First-principles data

| Compound | Space group | System | Theory | Remark | Result |
|---|---|---|---|---|---|
| Ti2CuAl3 | R-3m | - | r²SCAN | - | mean energy for a set of vacant lattice sites 2.00 eV |
| GeSb4Se7 | P-3m1 | - | r2SCAN+rVV10 | - | density ρ 5.85 g cm⁻³; E_hull (compound itself excluded from the hull) 25 meV per atom; cohesive energy E_c 3.10 eV atom⁻¹ |
| rhombohedral GaO3Y | R-3, No. 148 | - | r²SCAN | - | heat of formation -2.87 eV atom⁻¹ |
| orthorhombic Cu2GeS2Te(010) | Imm2, No. 44 | - | RPBE | relaxed again to a volume 9% larger than its try's | adsorption energy of atomic hydrogen at the GGA-RPBE level 0.17 eV |
| Ba3Si4P6 | P21/m | - | r2SCAN+rVV10 | - | density ρ 3.77 g cm⁻³; E_hull (compound itself excluded from the hull) -1 meV per atom; cohesive energy E_c 4.46 eV atom⁻¹ |
| cubic Co3O4 | Fd-3m, No. 227 | point defect Vac_O^0 | r2SCAN+U | - | vacancy-induced Δμ_tot 0.00 μB |
| orthorhombic SiTaZr(001) | Pnma, No. 62 | - | r²SCAN | - | electron work function 3.90 eV |
| monoclinic Cd7Cu16MgS32Si8(110) | Cm, No. 8 | - | r²SCAN | - | E_surf 0.34 J m-2 |
| orthorhombic Ag2Pd6S(010) | Cmmm, No. 65 | slab: large | the study of adsorption in HSE06 (starting from r2SCAN's structures) | - | hydrogen adsorption energy calculated with the HSE06 hybrid functional -0.60 eV |
| Na2GeTeO6 | R3 | - | r²SCAN | - | B_0 94 GPa |
| trigonal CaCu2S2 | P-3m1, No. 164 | - | r²SCAN | - | energy separation to the next conduction band at the CBM 0.98 eV; smallest separation ΔE_min to the next band for near-edge hole states 0.00 eV; hole effective mass in the lightest direction 0.69 m₀; maximum eigenvalue of the hole effective-mass tensor 1.43 m₀; absolute VBM offset between spin channels 0.00 eV; energy separation to the next band at the valence band maximum 0.00 eV |
| Co(ClO4)2 | R-3 | - | r²SCAN | the magnetic order is undecided | net spin moment 0.27 μB/atom |